Compound & System & Method & R(Ge-Si) in the transition-state geometry, new bond [Å] & R(H-Si) in the transition-state geometry, new bond [Å] & Transition-state interatomic distance of the Ge–H bond broken in the reaction [Å] & Lower bound on ν_imag at the transition state [cm-1] \\
\hline
clean silicon (001) 2×1 surface with one carbon atom in the nearest like top-layer site not bonded to the site & reaction GeH4(g) → GeH3* + H* (dissociative adsorption) at the two atoms of one dimer (bare Si and bare Si), A = 2.36 nm² per surface cell & r2SCAN+rVV10 & 2.99 & 1.59 & 1.82 & 220 \\